Computed values

Calculations on Sn2S3Se [Ima2] (+0.5% biaxial strain in the (001) plane) with PBE yield a total energy per atom referenced to zero strain of 0.190 meV atom⁻¹ and an average in-plane stress (tensile positive) of 0.396 GPa.